DFT results

Calculations on the intermediate in the aqueous cleavage of the Si-O bond of Si(OH)2F-OSiH3 (a cluster model of SiO2) by F⁻ (6 further explicit waters, etchant at 1 mol/L, associative path; at this point: adduct) with B3LYP-D4/C-PCM yield a Si-O distance (bond to the leaving group) of 1.670 Å.
Calculations on a Zn atom (bonded to 4 O at 1.93 to 2.06 Å) in amorphous InZnO_x (In/Zn = 1/2) (defect-free, quenched sample 3) with HSE06 on r²SCAN geometries (remark: such values missed their lab check; a learned potential made the glass) yield a quadrupole coupling C_Q of ⁶⁷Zn of -15.1 MHz.
With r2SCAN meta-GGA, we obtain for Ti on Al's site next to Zn on Al's site in wurtzite AlN (P63mc) (in its lowest form at each charge) (remark: its two charges lie on unlike sites or axes; not checked against measurements) a transition level above valence band (0/-1) of 3.76 eV, a pressure coefficient of the transition level's height above the valence band (0/-1) of 13 meV/GPa and a pressure coefficient of the transition level's depth below the conduction band (0/-1) of 29 meV/GPa.
Calculations on a single Ge adatom on Ru(10-10) with RPBE (remark: not checked against measurements; the program warned about an electronic state; the slab's magnetism may be an artefact) yield an adsorption energy from the free atom (negative if bound) of -4.953 eV.
With DD-r²SCAN, we obtain for a vanadium-on-Si substitution in sinoite (Si2N2O) (net spin 1 μB at charge 0 and 2 μB at charge -1) (remark: such barriers missed their lab check, and real ones can be far lower) a classical capture barrier from the configuration-coordinate curves (hole capture at charge -1) of 2.01 eV and a Marcus capture barrier (hole capture at charge -1) of 1.83 eV.
Calculations on an N atom (in C4H12HfN2; bonded to 2 C and Hf, and to Hf of the surface) of the adsorbed product of the step O-H* + O-Hf(NMe2)3* → (O)2Hf(NMe2)2* + HNMe2 (earlier: Hf(NMe2)4 binds at O-H and loses NMe2 as HNMe2) on (001)-oriented monoclinic HfO2 after surface hydroxylation (7.6 × 10¹⁴ OH/cm² in bridging sites) (coverage 0.95 per nm²) with r²SCAN on r²SCAN+rVV10 geometries (remark: the product may have lower forms) yield a Bader charge of N (ground state) of -1.31 e, a Bader charge of N (with the core hole, counting its charge) of -1.22 e and an adsorbate's gain of Bader electrons with the core hole (which overstates the charge transfer) of 0.24.
Calculations on a Si dangling bond back-bonded to two O and one Ge near the SiO2/Ge(001) interface (1.1 Å into the amorphous SiO2 from interface 2) with HSE06 hybrid DFT (remark: one site in one model; one charge is only metastable; a nearby site is lower; a lower state of another sort isn't counted; this method missed its lab check; includes rebonding) yield a mass-weighted displacement ΔQ between the charge states (+1/0) of 12.0 amu^½ Å.
Calculations on tetragonal (P42/nmc) Hf0.5Zr0.5O2:Zn with Zn at a cation-site fraction of 3.12% and compensating V_O at an O-site fraction of 1.56% (clamped to the polar phase's (001) plane at 0% biaxial strain, in its own lowest orientation, one quasi-random Zr16Hf15ZnO63 cell) with DFT (PBEsol) (remark: the same calculation in r2SCAN+rVV10 missed its lab check) yield an energy relative to the polar Pca21 film of 36.9 meV per formula unit.